Formula; Space group; Case; Theory; Remark; Result
SiGe; -; migration of the La interstitial, ordered zinc-blende, q = +3; RPA+ on r2SCAN's orbitals; "In r2SCAN, at the highest saddle, a mostly empty level lies below the host's valence edge, so the defect may not quite hold this charge there; At the highest saddle the closed shell isn't the lowest electronic state; r2SCAN's gap at that k-point is only 0.20 eV in one structure, and the RPA is unsure at small gaps"; energy barrier for migration in three dimensions 1.11 eV
SiC; -; migration of the Li interstitial, 4H, q = +1; RPA+ on HSE06's orbitals; this method missed its lab check; diffusion barrier in the (0 0 1) plane 2.01 eV
InRuO4; P2_1/c; In vacancy hopping, ion charge: 3, path: the easiest; HSE06 on a learned potential's paths; -; E_m 1.76 eV
RbI; -; I migration by the vacancy mechanism, rock-salt, charge +1; DFT (r2SCAN); -; E_mig for a single NN jump of 5.23 Å 0.62 eV
LiCl; -; Cl vacancy hopping, rock-salt, q = +1; hybrid DFT (HSE06); -; E_mig for a single NN jump of 3.61 Å 0.70 eV
ZrO2; -; B migration by the interstitial mechanism, monoclinic, charge +3; hybrid DFT (HSE06); this method missed its lab check; migration barrier along [0 0 1] 0.79 eV
Nb3Au2; I4/mmm; migration of the Nb interstitial, path: the easiest; r2SCAN on a learned potential's paths; -; E_m 0.21 eV
BAs; -; migration of the Sb interstitial, zinc-blende, q = +1; hybrid DFT (HSE06); this method missed its lab check; energy barrier for migration in three dimensions 3.21 eV
BN; -; migration of the Si interstitial, zinc-blende, q = +2; RPA+ on r2SCAN's orbitals; this method missed its lab check; energy barrier for migration in three dimensions 4.53 eV
Sc2O3; Ia-3; migration of the Al interstitial, bixbyite, q = +3; hybrid DFT (HSE06); -; 3D migration energy barrier E_m 1.76 eV
GaN; -; O migration by the interstitial mechanism, wurtzite, charge 0; RPA+ on r2SCAN's orbitals; this method missed its lab check; diffusion barrier in the (0 0 1) plane 1.79 eV
La2O3; -; vacancy-mediated S diffusion on the O sublattice, hexagonal, q = +2; RPA+ on HSE06's orbitals; this method missed its lab check; diffusion barrier in the (0 0 1) plane 1.73 eV
rhombohedral Bi2Se3; R-3m; Se migration by the vacancy mechanism, charge: -2, path: the easiest; r2SCAN+rVV10 on a learned potential's paths; -; E_m 1.12 eV
SiO2; P3_221; migration of the Fe interstitial, α-quartz, q = +1, unpaired electrons: 3; DFT (r2SCAN); -; "migration barrier along [0 0 1] 0.17 eV; migration barrier ΔE_m in all three dimensions (upper limit) 0.98 eV"
C; -; vacancy-mediated B diffusion on the C sublattice, diamond-cubic, q = -2, unpaired electrons: 1; RPA+ on HSE06's orbitals; "In earlier runs, with the minimum in another orientation, r2SCAN's value in the smaller cell differed from the larger cell's by 0.24 eV; The program warned of lost_moment; this method missed its lab check"; energy barrier for migration in three dimensions 3.57 eV
HfO2; P2_1/c; vacancy-mediated La diffusion on the Hf sublattice, monoclinic, q = -5; hybrid DFT (HSE06); -; "migration barrier along [0 0 1] 3.00 eV; highest TS energy among impurity hops 2.72 eV"
ZnTe; F-43m; migration of the Na interstitial, zinc-blende, q = +1; hybrid DFT (HSE06); -; 3D migration energy barrier E_m 0.90 eV
WSe2; P6_3/mmc; migration of the P interstitial, bulk 2H, q = 0, unpaired electrons: 1; hybrid DFT (HSE06); -; migration energy in the (0 0 1) plane 2.06 eV
MoS2; P63/mmc; Be migration by the interstitial mechanism, bulk 2H, charge +2; hybrid DFT (HSE06); -; migration energy in the (0 0 1) plane 0.71 eV
NaCd4P3; R-3m; Na vacancy hopping, ion charge: 1, path: the easiest; HSE06 on a learned potential's paths; -; E_m 0.71 eV
CoNi3Si8; Pm-3m; Si migration by the interstitial mechanism, path: the easiest; r2SCAN on a learned potential's paths; -; E_m 1.02 eV
GaP; -; migration of the vanadium interstitial, zinc-blende, q = 0, unpaired electrons: 5; hybrid DFT (HSE06); -; energy barrier for migration in three dimensions 0.85 eV
ZnSe; F-43m; migration of the Ge interstitial, zinc-blende, q = +2; DFT (r2SCAN); -; 3D migration energy barrier E_m 0.83 eV
InGaAs2; P-4m2; migration of the Sb interstitial, ordered zinc-blende, q = +1; hybrid DFT (HSE06); The search reached its limit of time before it had tried every likely hop, so a lower path is likelier than usual; migration barrier along [1 0 0] 1.00 eV